Calculated properties

Calculations on Zr2GeSi3N8 (Pm, monoclinic) with GGA-PBEsol yield a mean electronic relative permittivity of 5.863 and a long-wavelength refractive index (mean over directions) of 2.421. Calculations on ordered Mg0.75Cd0.25(10-11) surface (P63/mmc, hexagonal) (11.0 Å thin film) with GGA-PBEsol yield a mean distance to the nearest neighbour of 3.026 Å, a distance between the film's outermost nuclei of 10.61 Å and a shortest distance between two atoms of 2.961 Å. Calculations on FeCoMnNi(1 1 0) surface (P4mm, tetragonal) (6.1 Å thin film) with GGA-PBE yield a mean distance to the nearest neighbour of 2.420 Å, a distance between the film's outermost nuclei of 4.234 Å and a shortest distance between two atoms of 2.338 Å. With GGA-PBEsol, we obtain for a (110)-oriented slab of HfCoSi (thickness ≈ 8 Å, indices referred to the ordered cell, Pt substituted for the outermost Co) a calculated band gap of 0.00 eV.